Calculations on dissociative ionization of gaseous POCl into PCl + O⁺ + 2 e⁻ by electron impact with CCSD(T)//ωB97X-D3(BJ) (remark: not checked against measurements) yield a thermochemical threshold energy at 0 K of 19.99 eV.
Calculations on the gas-phase dissociative electron attachment e⁻ + SiMe2Ph → SiMePh + CH3⁻ with r²SCAN-D4//ωB97X-D3(BJ) (remark: not checked against measurements) yield a thermochemical threshold energy at 0 K of 2.90 eV.
With optB88-vdW//rev-vdW-DF2, we obtain for the Langmuir–Hinshelwood step WOF4* + BH2* → WOF3* + BH2F* on W(110) (remark: this method puts whole depositions too far uphill) a reaction energy (each species adsorbed separately) of -0.54 eV.
Calculations on the gas-phase reaction AuCl(C2H4) → AuCl + C2H4 with ωB97M(2)//PBE0-D3(BJ) (remark: this method missed its lab check) yield a bond dissociation enthalpy at 298 K of 202.6 kJ/mol.
Calculations on an O atom (neighbours Ga at 1.87 Å (which has 4 O), Ga at 1.92 Å (4 O), In at 2.11 Å (5 O); 2.56 Å from the defect) at an O vacancy (charge +2; the missing O was bonded to 2 In and 2 Ga; nearest metals Ga at 2.2 Å, In at 2.3 Å, Ga at 2.3 Å, In at 2.7 Å and Zn at 3.0 Å) in amorphous InGaZnO4 (1 eV broadening, energy scale calibrated to ZnO's measured peak) with r²SCAN with a full core hole (remark: not checked against measurements; a learned potential made the glass; includes a lasting rearrangement of the glass) yield a peak cross-section of the O K-edge absorption (1st of 4 peaks) of 0.98 Mb, a peak cross-section of the O K-edge absorption (2nd of 4 peaks) of 0.78 Mb, a peak cross-section of the O K-edge absorption (3rd of 4 peaks) of 0.62 Mb and a peak cross-section of the O K-edge absorption (4th of 4 peaks) of 0.41 Mb.
Calculations on P substituting for O (P(O)) in MgO (most stable configuration of each charge state) with DD-r²SCAN (remark: not checked against measurements) yield a relaxation volume (charge +1, Fermi level at the valence band top) of 18.5 Å³ and a relaxation volume (charge +1, Fermi level at the conduction band bottom) of 28.9 Å³.
Calculations on electron-impact ion-pair formation from gas-phase Y(SH)2 yielding Y(SH)⁺ and SH⁻ with B2GP-PLYP-D3(BJ)//ωB97X-D3(BJ) (remark: not checked against measurements) yield a thermochemical threshold energy at 0 K of 7.78 eV.
Calculations on the dissociation of adsorbed N2H4 to adsorbed NH2NH and H on Rh(111) with 1.3 preadsorbed acetylacetonate ligands per nm² (1.57 nm² cell, acac: acetylacetonate) with rev-vdW-DF2 (remark: not checked against measurements) yield a reaction energy (each species adsorbed separately) of -0.22 eV.